First-principles data

crystal, case, functional, remark, E_seg vs. substitutional solute in bulk RuAl (E_seg < 0: segregation favored) [eV]
Mn-for-Ru substitution at the Σ5 (210)[001] symmetric tilt grain boundary in RuAl of CsCl type, "substituting for Ru 0.5 Å from the boundary plane, one solute atom per 1.19 nm²", r²SCAN, not checked against measurements, -0.03